{"compound": "Cs2AgAuF6", "space_group": "I4/mmm", "method": "HSE06", "remark": "doubtful: two programs disagree under PBEsol", "calculated band gap E_g [eV]": 2.02}
{"compound": "Y3AsS2", "space_group": "Immm", "system": "neutral B at an interstitial site (B_i), 30-atom cell, from the pure elements", "method": "HSE06", "remark": "doubtful: it includes the strain energy of another functional's geometry", "formation energy E_f [eV]": 2.95}
{"compound": "MgNiSi", "space_group": "P4/nmm", "system": "Au substituting for Ni (Au_Ni), 1 in 8", "method": "HSE06", "energy of substitution [eV]": 1.05}
{"compound": "(1 0 0) In2Te surface", "space_group": "Cmcm", "system": "6.5 Å film", "method": "HSE12s", "work function Φ [eV]": 4.28}
{"compound": "MgHf2Ga9", "space_group": "P4/mmm", "method": "PBEsol", "density of states within about 0.4 eV of the Fermi energy [states/eV per atom]": 0.407}
{"compound": "γ-tellurium dioxide", "system": "As substituting for O (As_O) (next to 1 Te), 1 in 16", "method": "r²SCAN+D3(BJ)", "remark": "doubtful: it includes the strain energy of another functional's geometry", "energy of substitution [eV]": 4.26}
{"compound": "24R-silicon carbide", "experiment": "band gap = 2.73 eV (24R, indirect, exciton energy gap, free-exciton binding energy not added, low temperature, optical absorption and luminescence)", "method": "WC", "calculated widest DOS gap near the Fermi level E_F [eV]": 1.628, "calculated HOMO-LUMO energy gap ΔE_HL [eV]": 1.628}
{"compound": "Cd5S2Se3", "space_group": "Cm", "system": "Al substituting for Cd (site 4 of 5), 1 in 15", "method": "PBE0", "remark": "doubtful", "net spin magnetic moment per cell [Bohr magnetons]": 0.000, "largest local spin magnetic moment μ_spin [Bohr magnetons]": 0.000}
{"compound": "ordered ZnS0.5Se0.5", "space_group": "Cm", "system": "Cl substituting for S (Cl_S) (site 1 of 3), 1 in 9", "method": "vdW-DF2", "remark": "doubtful: it includes the strain energy of another functional's geometry", "energy of substitution [eV]": 0.71}
{"compound": "NbWMo14", "space_group": "P4/mmm", "system": "neutral Mo vacancy (site 4 of 5), 32-atom cell", "method": "HSE06", "density of states within about 0.4 eV of the Fermi energy [states/eV per atom]": 0.469}
{"compound": "VSn3S8", "space_group": "R-3m", "system": "neutral Cu at an interstitial site (Cu_i), 24-atom cell, from the pure elements", "method": "r²SCAN", "remark": "doubtful: the reference from which the result counts may be unsound", "formation energy E_f [eV]": -1.58}
{"compound": "Y4SnSiS2", "space_group": "I-4m2", "method": "vdW-DF", "V/N [A^3/atom]": 25.5}
{"compound": "U3H2O10", "space_group": "P-1", "system": "P substituting for O (P_O) (site 5 of 5), 1 in 20", "method": "LDA+U", "net spin magnetic moment per cell [Bohr magnetons]": 1, "largest local spin magnetic moment μ_spin [Bohr magnetons]": 0.461}
{"compound": "ordered Mg0.75Cd0.25Te", "space_group": "P-4m2", "system": "Se substituting for Te (Se_Te) (next to 2 Cd and 2 Mg), 1 in 16", "method": "r²SCAN", "energy of substitution [eV]": -0.51}
{"compound": "BeZn3Se2S2", "space_group": "Cmm2", "method": "AM05+U", "bulk modulus B_0 [GPa]": 73}
{"compound": "(1 0 1) rubidium calcium chloride surface", "space_group": "P4/mbm", "system": "4.4 Å film", "method": "PBEsol", "electron affinity χ [eV]": 1.61}